{"formula": "AlN(0001) with 3/4 ML of F (1 ML = one per top-layer Al atom)", "case": "In atom (bonded to 2 C, and to F of the surface) of intact adsorbed InMe3, coverage 1.00 per nm²", "xc": "r2SCAN on r2SCAN+rVV10 geometries", "remark": "the slab has an unscreened polarization field; partly dissociated, with a bond stretched by over 18%; at best metastable, as a reacted form is lower; a bond of the surface opens", "Bader charge of In (ground state) [e]": 1.39, "Bader charge of In (with the core hole, counting its charge) [e]": 1.78, "adsorbate's gain of Bader electrons with the core hole (which overstates the charge transfer)": 0.17}
{"formula": "rutile SnO2", "case": "Os on the Sn site, charge +1, spin 3/2, about D2h symmetry, nucleus: O with 3 Sn at 2.05 to 2.07 Å, 4.24 Å from the atom with the most spin, mean of 8 alike", "xc": "HSE", "isotropic ¹⁷O hyperfine coupling a [MHz]": -0.55, "axial ¹⁷O hyperfine coupling b (A∥ = a + 2b) [MHz]": -0.27, "quadrupole coupling eQVzz/h of ¹⁷O [MHz]": 6.67, "field-gradient asymmetry η": 0.16, "net spin on the atom (in its Voronoi cell) [electrons]": 0.003, "net p spin on the atom (in its PAW sphere) [electrons]": 0.003}
{"formula": "gas-phase abstraction reaction between Al(N(CH3)2)3 and bromine atoms producing Al(CH3NCH2)(N(CH3)2)2 plus HBr", "xc": "ωB97M-V//ωB97X-D3(BJ)", "reaction enthalpy at 298 K [kJ/mol]": 18.7, "Gibbs energy of reaction at 100 °C and 1 bar [kJ/mol]": 1.3, "Gibbs energy of reaction at 200 °C and 1 bar [kJ/mol]": -3.7, "Gibbs energy of reaction at 300 °C and 1 bar [kJ/mol]": -8.9, "Gibbs energy of reaction at 400 °C and 1 bar [kJ/mol]": -14.2}
{"formula": "bixbyite In2O3", "sg": "Ia-3", "case": "Si on In's site next to Zn on In's site, charge 0, on the In site with 6 O at 2.13 to 2.23 Å", "xc": "r²SCAN", "Bader charge of O (one atom 3.6 Å from the defect's centre, the lower in value of 2 sorts there) [e]": -1.50, "Bader charge of O (one atom 3.6 Å from the defect's centre, the higher in value of 2 sorts there) [e]": -1.28, "Bader charge of O (one atom 3.7 Å from the defect's centre) [e]": -1.28, "Bader charge of In (one atom 3.8 Å from the defect's centre) [e]": 1.93, "Bader charge of O (one atom 4.0 Å from the defect's centre) [e]": -1.29, "Bader charge of In (one atom 4.4 Å from the defect's centre) [e]": 1.93}
{"formula": "bare GaN(10-10)", "case": "surface Ga atom (bonded to 3 N, and to As of the adsorbate; 0.1 Å below the adsorbate-free surface's top heavy atom) beside intact adsorbed AsH3, coverage 1.01 per nm²", "xc": "r2SCAN+rVV10", "shortest bond length Ga-N [Å]": 1.84, "longest bond length Ga-N [Å]": 1.94, "bond length Ga-As (to the adsorbate) [Å]": 2.60}
{"formula": "AlH3(N(CH3)3) adsorbed on Rh(111) precovered with 11.9 Al per nm²", "case": "1.01 nm² cell", "xc": "rev-vdW-DF2", "remark": "the search may have missed a lower arrangement of the layer", "net Bader charge on the adsorbate [e]": -0.67, "work function change on adsorption [eV]": -1.54, "highest harmonic wavenumber of the adsorbate [cm-1]": 3047}
{"formula": "amorphous phase of In-Ga-Zn-O with 2:1:1 cation stoichiometry", "case": "In atom (with a share of the trapped electrons; neighbours O at 2.11, 2.16, 2.27 and 2.48 Å; nearest metal In at 2.82 Å; 3.01 Å from the defect) at an O vacancy (charge 0; the missing O was bonded to 2 In, 1 Ga and 1 Zn; nearest metals Ga at 2.2 Å, Zn at 2.2 Å, In at 2.3 Å, In at 2.6 Å and In at 3.0 Å)", "xc": "r²SCAN", "remark": "not checked against measurements; a learned potential made the glass; includes a lasting rearrangement of the glass; with the core hole its sign may differ", "initial-state In 1s binding-energy shift (relative to its element's mean in the defect-free film) [eV]": 0.27, "initial-state In 1s binding-energy shift (relative to the same atom without the defect) [eV]": 0.08}
{"formula": "TaF5* on Al-terminated Al3Ta(110) precovered by C2H5* at 2.9 nm⁻²", "case": "1.4 nm² cell", "xc": "rev-vdW-DF2", "remark": "this method missed its lab check on clean surfaces", "adsorption energy (negative if bound) [eV]": -2.11, "change in adsorption energy from the clean surface (positive if weaker) [eV]": 0.10}
{"formula": "reaction TaH(NH3)Cp2* → TaH(NH2)Cp2* + H* on N-terminated ε-TaN(10-11)", "xc": "rev-vdW-DF2", "remark": "this method puts whole depositions too far uphill; an adsorbate's ring lies on the surface, and has nearly left its metal", "reaction energy (each species adsorbed separately) [eV]": -1.52}
{"formula": "amorphous phase of In-Ga-Zn-O with 4:1:1 cation stoichiometry", "case": "O atom (neighbours In at 2.07 Å (which has 6 O), In at 2.16 Å (6 O), In at 2.23 Å (6 O), In at 2.41 Å (6 O)), defect-free, quenched sample 7, 1 eV broadening, energy scale calibrated to ZnO's measured peak", "xc": "r2SCAN with a full core hole", "remark": "such values missed their lab check; a learned potential made the glass", "onset of the O K-edge absorption (where the cross-section reaches 0.25 Mb) [eV]": 531.39, "centroid of the O K-edge absorption (over 528 to 548 eV) [eV]": 538.34, "peak energy of the O K-edge absorption (1st of 4 peaks) [eV]": 533.0, "peak energy of the O K-edge absorption (2nd of 4 peaks) [eV]": 535.3, "peak energy of the O K-edge absorption (3rd of 4 peaks) [eV]": 537.8, "peak energy of the O K-edge absorption (4th of 4 peaks) [eV]": 539.5}
{"formula": "bare Si(100) p(2x2) slab with tilted dimers", "case": "one impact of a neutral 15 eV Ar atom, incident along the normal, on a line that passes 1.79 Å from Si at the top and 0.84 Å from Si 1.4 Å below the top, slab at 0 K", "xc": "r2SCAN+rVV10 on r2SCAN geometries", "remark": "not checked against measurements; one trajectory, not a mean; too near zero to tell its sign", "lasting energy change (of the relaxed slab and whatever left it, at rest, over the untouched slab and the free projectile) [eV]": 0.22}
{"formula": "amorphous phase of In-Ga-Zn-O with 1:4:1 cation stoichiometry", "case": "O atom (bonded to 3 Ga at 1.87 to 1.89 Å), defect-free, quenched sample 5", "xc": "HSE06 on r2SCAN geometries", "remark": "such values missed their lab check; a learned potential made the glass", "quadrupole coupling C_Q of ¹⁷O [MHz]": 6.18}
{"formula": "SiO2(101) (α-cristobalite, 4.9 single silanols/nm²)", "case": "gain peak (mostly the antisymmetric C-H stretch of CH3 bonded to N; the higher in wavenumber of 2 such) in the infrared difference spectrum (after less before, reacting groups only, field normal to the surface, 20 cm-1 line width) of the step Hf-O-H* + Hf(NMe2)4 → Hf-O-Hf(NMe2)3* + HNMe2 (earlier: HfCl4 binds at O-H and loses Cl as HCl, then H2O replaces the grafted group's Cl with OH, releasing HCl (three times)), 1.6 nm² cell", "xc": "r2SCAN+rVV10", "remark": "such values missed their lab check in r2SCAN+rVV10; the product may have lower forms", "harmonic wavenumber [cm-1]": 3063}
{"formula": "bulk PdCl2", "sg": "Pnnm", "case": "etch reaction PdCl2(s) + DME(g) → PdCl2(DME)(g) (DME = 1,2-dimethoxyethane)", "xc": "HSE06-D3(BJ)//r2SCAN+rVV10", "remark": "only r2SCAN+rVV10 has a lab check's verdict", "overall reaction energy per atom removed [eV]": 1.18}
{"formula": "MFM capacitor at 0 V (ferroelectric: Pca21 Hf0.5Zr0.5O2 (111), both electrodes: Ir (111))", "case": "6 cation planes thick, ordered alloy, fcc Ir strained to fit the film, abrupt single-domain model, polarization counted from cubic fluorite, with 1/2 O removed and 1/2 F added for each outermost cation at its top interface, polarized toward the top interface, at the interface that the polarization points away from", "xc": "r2SCAN+rVV10", "remark": "not checked against measurements", "areal density of contacts from the film's Zr to the electrode's Ir [per nm²]": 13.3, "shortest length of contacts from the film's Zr to the electrode's Ir [Å]": 3.03, "mean length of contacts from the film's Zr to the electrode's Ir [Å]": 3.39}
{"formula": "surface reaction H2O(ads) → OH(ads) + H(ads) on Cp-covered Mo(321) (2.4 Cp nm⁻²)", "case": "1.67 nm² cell", "xc": "harmonic transition-state theory on rev-vdW-DF2", "remark": "this method missed its lab check on clean surfaces' barriers; the layer has a lower arrangement that the search missed", "log10 of the forward rate constant in s⁻¹ (200 °C)": 10.7, "log10 of the forward rate constant in s⁻¹ (300 °C)": 11.1, "log10 of the forward rate constant in s⁻¹ (400 °C)": 11.4}
{"formula": "6-layer WS2 stack with AbA CaC AbA BcB CaC AbA stacking", "case": "sites lettered from the bottom, anions in capitals", "xc": "HSE06 on r2SCAN+rVV10 geometries", "remark": "not checked against measurements", "share of the conduction band minimum on layer 5 from the bottom [%]": 0.00, "share of the conduction band minimum on layer 6 from the bottom [%]": 0.00}
{"formula": "homogeneous gas reaction SiCl(CH3)3 + SiF2 → CH3SiCl(CH3)SiF2CH3 (bond insertion)", "xc": "ωB97X-D3(BJ)", "Hirshfeld charge on the less positive Si at the reaction site in the product [e]": 0.29, "Hirshfeld charge on the more positive Si at the reaction site in the product [e]": 0.41}
{"formula": "monoclinic Ga2O3", "case": "Pt on the Ga site, charge +1, on the Ga site with 6 O at 1.94 to 2.07 Å, atom: O with 2 Ga at 1.86 to 1.97 Å and 1 Pt at 2.01 Å, 2.0 Å from the defect", "xc": "HSE06 ΔSCF on r2SCAN geometries", "remark": "such values missed their lab check", "core-level O 1s binding-energy shift (relative to the same site in the perfect crystal) [eV]": 0.82, "core-level O 1s binding-energy shift (relative to the mean over O's sites in the perfect crystal) [eV]": 0.59}
{"formula": "vapor-phase protolysis Ir(hfac)(CO)2 + HCl -> IrCl(CO)2 + Hhfac", "case": "Hhfac: hexafluoroacetylacetone (enol), hfac: hexafluoroacetylacetonate", "xc": "ωB97X-D3(BJ)", "activation entropy at 298 K and 1 bar (from separated reactants, singlet path) [J/(mol K)]": -132.0, "zero-point contribution to the activation enthalpy (from separated reactants, singlet path) [kJ/mol]": 1.6}
{"formula": "Al3O3N with an amorphous structure", "case": "reaction Al-N + NH3 → Al-NH2 + H-N of one molecule with one Al-N bond, at one 1.88 Å bond picked for a low transition state and for a low product, with the attacked Al bonded to 4 O and 1 N, and the leaving N to 4 Al at angles of 89°, 109° and 110° to the bond, with the molecule beside it, before it reacts", "xc": "r2SCAN+rVV10", "remark": "a learned potential made the glass; other bonds change too", "Bader charge of the attacked Al [e]": 2.48, "Bader charge of the leaving N [e]": -2.35, "Bader charge of the molecule's N [e]": -1.50, "Bader charge of the transferred H [e]": 0.50}
{"formula": "amorphous gallium zinc oxide with an atomic Ga:Zn ratio of 2:1", "case": "O atom (bonded to 2 Ga and 1 Zn at 1.84 to 1.92 Å), defect-free, quenched sample 8", "xc": "HSE06 on r2SCAN geometries", "remark": "such values missed their lab check; a learned potential made the glass", "quadrupole coupling C_Q of ¹⁷O [MHz]": 5.85}
{"formula": "monoclinic HfO2", "case": "Li at an interstitial site adjacent to Si on the Hf site, charge 0, spin 1/2, about C1 symmetry, nucleus: O with 1 Li at 2.04 Å and 3 Hf at 2.10 to 2.15 Å, 2.87 Å from the atom with the most spin", "xc": "DD-PBE0 on HSE06 geometries", "remark": "this charge is never the stable one", "isotropic ¹⁷O hyperfine coupling a [MHz]": -33.5, "axial ¹⁷O hyperfine coupling b (A∥ = a + 2b) [MHz]": -5.12, "quadrupole coupling eQVzz/h of ¹⁷O [MHz]": 1.34, "net spin on the atom (in its Voronoi cell) [electrons]": 0.043}
{"formula": "amorphous phase of In-Ga-Zn-O with 3:1:1 cation stoichiometry", "case": "O atom (bonded to 1 In and 2 Ga; 2.97 Å from the defect) at interstitial H (charge -1; as H on metal; nearest metals In at 1.9 Å, In at 1.9 Å, Ga at 3.2 Å, Ga at 3.3 Å and Ga at 3.3 Å)", "xc": "HSE06 on r2SCAN geometries", "remark": "such values missed their lab check; a learned potential made the glass; usually not the lowest form at this charge", "quadrupole coupling C_Q of ¹⁷O [MHz]": 4.54}
{"formula": "α-Al2O3", "sg": "R-3c, no. 167", "case": "Zn on the Al site adjacent to La on the Al site, charge 0, spin 1/2, about C1 symmetry, nucleus: O with 4 Al at 1.85 to 1.98 Å, 2.54 Å from the atom with the most spin", "xc": "HSE", "isotropic ¹⁷O hyperfine coupling a [MHz]": -4.90, "axial ¹⁷O hyperfine coupling b (A∥ = a + 2b) [MHz]": -5.80, "quadrupole coupling eQVzz/h of ¹⁷O [MHz]": 2.22, "field-gradient asymmetry η": 0.58, "net spin on the atom (in its Voronoi cell) [electrons]": 0.031, "net s spin on the atom (in its PAW sphere) [electrons]": 0.001}
{"formula": "reaction of Ta(CH3)3(OH)Cl with H2O to form Ta(CH3)3(OH)2 and HCl in the gas phase", "xc": "ωB97M-V//ωB97X-D3(BJ)", "Eckart tunneling factor at the highest transition state (100 °C)": 1.3, "Eckart tunneling factor at the highest transition state (200 °C)": 1.2, "Eckart tunneling factor at the highest transition state (300 °C)": 1.1, "Eckart tunneling factor at the highest transition state (400 °C)": 1.1}
{"formula": "monoclinic HfO2(001)/amorphous SiO2 stack", "case": "O atom (bonded to 1 O at 1.44 Å, 1 Hf at 2.06 Å and 1 Y at 2.44 Å; bonded to the added Y; 0.6 Å into the monoclinic HfO2 from the interface) at Y on Hf's site (charge +1; 1.0 Å into the monoclinic HfO2 from the interface) in a stack", "xc": "HSE06 ΔSCF", "remark": "atoms' shifts narrowly missed their lab check; one small model of the interface", "core-level O 1s binding-energy shift (relative to the same atom without the defect) [eV]": 3.12}
{"formula": "cluster of 6 manganese atoms on an octahedrally coordinated (1T) PtSe2 monolayer", "case": "unreacted with the surface", "xc": "HSE06+D3(BJ)//r2SCAN+rVV10", "remark": "the same calculation in r2SCAN+rVV10 missed its lab check; rests on an intact structure that is metastable against reacting with the surface; the program warned about an electronic state; its magnetic state differs between methods; the flat form isn't level", "energy of the heaped or upright form less the flat-lying form [eV]": -0.34}
{"formula": "cubic GaAs", "sg": "F-43m, no. 216", "case": "(110) cleavage with H occupying interstitial sites on the fracture plane, 4.4 H per nm² or 1 per primitive cell of the plane, neutral cell, cut between atomic planes 2.00 Å apart, with Ga and As outermost on both sides", "xc": "r2SCAN+rVV10 on r2SCAN geometries", "remark": "not checked against measurements; the guests' form in the crystal is probably only metastable", "change in the rigid work of separation per H atom (from the pure crystal's) [eV]": -2.07, "peak traction (in rigid separation, estimated at r2SCAN's peak opening) [GPa]": 11.6, "relative change in the peak traction (from the pure crystal's, estimated at r2SCAN's peak opening) [%]": -32.8}
{"formula": "decomposition of Al(CH3)2Cl* to Al(CH3)2* + Cl* over Al/Ir-terminated IrAl(110) in the presence of coadsorbed CH2CHCH2 (2.9 nm⁻²)", "case": "1.02 nm² cell", "xc": "r2SCAN+rVV10//rev-vdW-DF2", "remark": "the same calculation in rev-vdW-DF2 missed its lab check on clean surfaces' barriers; the layer rearranges into a higher form than its reference, and a lower one may exist", "activation barrier from the adsorbed reactant [eV]": 1.31, "energy of the transition state relative to the gas-phase reactant [eV]": -0.81}
{"formula": "reaction Ru(EtCp)(dmpd)* → Ru(CH3C(CH2)CHC(CH2)CH2)(EtCp)* + H* on Ru(10-15) precovered with 5.9 CO per nm²", "case": "1.69 nm² cell, dmpd: 2,4-dimethylpentadienyl", "xc": "harmonic transition-state theory on r2SCAN+rVV10//rev-vdW-DF2", "remark": "the same calculation in rev-vdW-DF2 missed its lab check on clean surfaces' barriers; may be too fast, as any rise to the separated fragments isn't counted", "log10 of the forward rate constant in s⁻¹ (200 °C)": 6.8, "log10 of the forward rate constant in s⁻¹ (300 °C)": 7.9, "log10 of the forward rate constant in s⁻¹ (400 °C)": 8.7}
{"formula": "HfO2:(Y,W) in the polar Pca2₁ phase, on 12.5% and 6.25% of cation sites respectively", "case": "stress-free, one quasi-random Hf26Y4W2O64 cell, single domain, axis 1 the long one and 3 along the polarization as counted from fluorite", "xc": "HSE", "remark": "not checked against measurements", "elastic constant C11 [GPa]": 290, "elastic constant C22 [GPa]": 372, "elastic constant C33 [GPa]": 375, "elastic constant C23 [GPa]": 120, "elastic constant C13 [GPa]": 80, "elastic constant C12 [GPa]": 110}